Calculations on the (010) face of Al₃AsCa₁₂Ga₈N₃₆Si₁₂ (P1) with r2SCAN meta-GGA yield an E_surf of 1.33 J/m^2.

Calculations on Be₆Mg₂Se₅Te₃ (Pm) (carriers: holes) with HSE06 without spin-orbit coupling, averaged at 300 K, over all directions yield an average hole effective mass (HSE06, no SOC) of 0.72 m0.

With r²SCAN+rVV10, we obtain for the (110) surface of Cs4CaH4S (I4/m) an E_surf of 0.23 J/m^2.

With HSE06 hybrid DFT, we obtain for luzonite-type Ga₃InP₄ a volume per atom of 21.6 A^3/atom.

Calculations on AuFe₄Pt₃ (I4/mmm) with r2SCAN meta-GGA yield a theoretical bandgap of 0.00 eV.

Calculations on C₁₁Cd₈V₁₆ (P2/m) with r2SCAN meta-GGA yield an E_f of -0.45 eV atom⁻¹.

With r2SCAN meta-GGA, we obtain for HfTi3N4 (I4/mmm) an E_f of -1.90 eV atom⁻¹.

With the study of doping limits (r²SCAN, against HSE06's band edges), we obtain for MgHgCdZnTe4 (I-4) a p-type doping limit relative to the valence band maximum of -0.05 eV and an n-type dopability limit below the conduction-band minimum (CBM) of 0.05 eV.

With r2SCAN meta-GGA, we obtain for the (111) face of Cd₁₆OTe₃₁Zn₁₆ (Cmm2) an E_surf of 0.26 J/m^2.

Calculations on calcium metagermanate perovskite (Pnma) with HSE06 hybrid DFT yield a theoretical direct band gap of 3.94 eV.

Calculations on Ir₄Sc₅Si₁₀ (P4/mbm) with r2SCAN meta-GGA yield a mass per unit volume of 6.80 g/cc, an energy relative to the most stable decomposition products of -10 meV/atom, a crystal binding energy relative to isolated atoms of 5.91 eV atom⁻¹ and a DOS at the Fermi level of 0.37 per eV per atom.

Calculations on FeRhB (Cmcm) with r2SCAN meta-GGA yield a net spin moment of 0.99 μB per atom.

With r2SCAN meta-GGA, we obtain for AgCu₄Th (F4̄3m) a bulk modulus B of 126 GPa.

With r2SCAN meta-GGA, we obtain for the (100) surface of KGd(CO3)2 (C2/c) (remark: perhaps lowered by a distortion) an E_surf of 0.30 J/m^2.

With r2SCAN meta-GGA, we obtain for the (31̄2̄1) face of Ba₃Ge₁₃Sr₄ (P3) an E_surf of 0.49 J/m^2.

Calculations on Sr2Pt2Al (Fdd2) with r2SCAN meta-GGA yield a net spin moment of 0.00 μB per atom.

Calculations on Ge₆Mn₆Ti (P6/mmm) with r2SCAN meta-GGA yield a volume per atom of 13.9 A^3/atom.

Calculations on MgO₂V (I4₁/amd) with HSE06 hybrid DFT yield a net spin moment of 0.00 μB per atom.

With HSE06 hybrid DFT, we obtain for AlO₆SbTi (Pnc2) a theoretical direct band gap of 4.20 eV and a theoretical Eg^SOC of 4.04 eV.

Calculations on the (001) face of Ni₇Sn₆Zr₆ (P4̄m2) (treated as non-magnetic) with r2SCAN meta-GGA yield an E_surf of 1.75 J/m^2.

With r2SCAN meta-GGA, we obtain for CaAgGe (Pnma) a net spin moment of 0.00 μB per atom.

With r²SCAN+rVV10, against HSE06's band edges, we obtain for a lithium-for-zinc substitution in H₂O₂S₂Zn₃ (Fdd2) a depth of the impurity acceptor level above the top of the valence band of 0.74 eV and a depth of the defect's deepest level from the nearer band edge of 0.74 eV.

Calculations on Al₈P₆Te₃ (P3m1) with HSE06 hybrid DFT yield a theoretical direct band gap of 0.94 eV and a theoretical Eg^SOC of 0.76 eV.

Calculations on the (011̄7) face of Pd₄Pt₅Sc₅Sn₄Zn (P3m1) with r2SCAN meta-GGA yield an E_surf of 1.30 J/m^2.